Calculated properties

Cu$_{2}$Sb$_{2}$S$_{5}$ [P-3m1, #164]; PBE+D3(BJ); V/N 18.7 Å³/atom
BaPbTeSe [R3m], -0.5% uniaxial strain along [0001]; PET-OMAD-S (machine-learned potential); V/N 34.7 Å³/atom
InAlO$_{3}$ [R-3c, #167]; PW91; direction-averaged hole mass m$_{h}$ (harmonic mean) 2.099 m0; isotropic shear modulus μ (Hill approximation) 94.93 GPa; Young's modulus (Voigt–Reuss–Hill average) 242.7 GPa; elastic stiffness coefficient c$_{11}$ 347.6 GPa; elastic stiffness coefficient c$_{12}$ 174.6 GPa
Ti$_{2}$CoNiGe$_{2}$ [Pmn2$_{1}$, #31]; r2SCAN meta-GGA; electronic DOS in a window of about ±0.4 eV centered on the Fermi energy 0.675 states/eV per atom
cubic La2O3 [Ia-3]; DFT (PBE); direction-averaged hole mass m$_{h}$ (harmonic mean) 1.833 m0
TaNbN2 [P-6]; PET-OMAD-S (machine-learned potential); V/N 11.3 Å³/atom
HfSi4C5 [P3m1]; r2SCAN meta-GGA; calculated direct gap E$_{g}$,dir 1.357 eV
Co$_{2}$Cu [I4/mmm, #139]; EAM (force field); softest optical mode frequency at q = 0 (negative if unstable) 180.3 1/cm
chromium nitride (CrN) [I4/mmm, #139], at 10 GPa; DFT (PBEsol) (remark: doubtful); electronic DOS in a window of about ±0.4 eV centered on the Fermi energy 0.606 states/eV per atom
C54-titanium disilicide, -1.2% uniaxial strain along [010]; DFT (PBE) (remark: doubtful: the average over energy may be far from the value at the Fermi level itself, and can even change the other way); electronic DOS in a window of about ±0.2 eV centered on the Fermi energy 0.370 states/eV per atom
ScAgV$_{2}$O$_{6}$ [I-42m, #121]; DFT (PBEsol); V/N 10.2 Å³/atom
HgMnSSe [P3m1, #156], on the lattice of HgZnSSe; DFT (PBEsol); average nearest-neighbor distance ⟨d$_{NN}$⟩ 2.411 Å; mean distance between the manganese site and the 4 closest atoms 2.443 Å